| compound | theory | remark | Φm,eff [eV] |
|---|---|---|---|
| AuCr/amorphous HfO2 gate stack | r2SCAN | a learned potential made the glass; this method failed a lab check: effective work function on HfO₂ | 4.22 |